Calculated properties

[r²SCAN+U] Mn2 Na1 O8 Rb3 (P-3m1, No. 164): number of electrons in occupied 4p states per Rb atom = 6.0, DOS-weighted average of E − E_VBM over occupied Rb 4p states = -9.85 eV, number of electrons in occupied 3d states per Mn atom = 4.8, DOS-weighted average of E − E_VBM over occupied Mn 3d states = -5.20 eV, number of electrons in occupied 2p states per O atom = 4.8, DOS-weighted average of E − E_VBM over occupied O 2p states = -3.30 eV
[r²SCAN + spin-orbit coupling] C15H13NO4 (P-1, No. 2): spin splitting ΔEVB = 0.00 meV, spin-splitting coefficient αVB = 0.00 eV Å, spin splitting ΔCB = 0.00 meV, spin-splitting coefficient αCB = 0.00 eV Å
[r²SCAN+rVV10] C30H28N2S16 (P-1, No. 2): number of electrons in occupied 2p states per C atom = 2.7, DOS-weighted average of E − E_VBM over occupied C 2p states = -6.42 eV, number of electrons in occupied 1s states per H atom = 0.6, DOS-weighted average of E − E_VBM over occupied H 1s states = -6.87 eV, number of electrons in occupied 2p states per N atom = 3.3, DOS-weighted average of E − E_VBM over occupied N 2p states = -4.57 eV
[DFT (r2SCAN)] Hf4 Mn1 Ru3 (Pmmm, No. 47): C44 = 142 GPa, C55 = 83.3 GPa, C66 = 81.8 GPa
[r²SCAN+rVV10] Bi1 In1 Y1 (I4/mmm, No. 139): density of states at the Fermi energy = 0.46 per eV per atom
[DFT (r2SCAN)] In5 Ir1 Zr1 (P4/mmm, No. 123), 193Ir Mössbauer spectroscopy: isomeric shift of iridium referred to Ir metal = -0.96 mm/s
[DFT (r2SCAN)] Ba1 Ni4 Si2 Sr1 (P-6m2, No. 187): interband contribution to ε2 at 3 eV = 7.5, interband contribution to ε2 at 5 eV = 4.5
[DFT (r2SCAN)] Ge2 La1 Ta4 (Cmmm, No. 65) (remark: metallic, and in good metals electrons carry most of the heat): B/G = 2.08, longitudinal speed of sound = 4.36 km s⁻¹, transverse speed of sound = 2.36 km s⁻¹, average sound velocity = 2.63 km s⁻¹, Debye temperature = 289 K, minimum lattice thermal conductivity κ_min = 0.69 W/mK
[DFT (r2SCAN)] Al1 Ba2 Ge4 Mg3 (P-4m2, No. 115): unscreened plasma energy of the conduction electrons = 4.45 eV, minimum principal-axis bare plasma energy ħω_p,min = 0.80 eV, lowest plasmon energy = 12.02 eV, solar energy absorption of an opaque layer = 49 %, T_lum (film thickness 10 nm) = 26 %, hyperbolic bandwidth = 0.84 eV
[r²SCAN+rVV10] Cl5 Pd1 Ra1 (Immm, No. 71): effective mass of holes in the a direction = 0.044 m0, mh* along b = 3.3 m0
[DFT (r2SCAN)] C1 Hf1 In1 V1 (P-6m2, No. 187): Vzz(Hf) = 14.9 ×10²¹ V/m², η of the EFG at Hf = 0.00, abs(CQ) for Hf = 1217 MHz, highest zero-field quadrupole resonance frequency of the Hf nuclei = 261 MHz, Vzz(V) = 0.20 ×10²¹ V/m², η of the EFG at V = 0.00
[r²SCAN+U shifted to the HSE06 gap] Fe1 Ge2 Mg1 O6 (P2_1/c, No. 14): calculated absorption onset energy minus bandgap = 1.90 eV, photon energy hν at the 10 per micron onset of direct absorption = 4.98 eV, optical absorption coefficient for vertical transitions at a wavelength of 589 nm = 0.018 per μm, maximum theoretical PV efficiency for a 0.5-micrometer-thick absorber (direct absorption only) = 2.1 %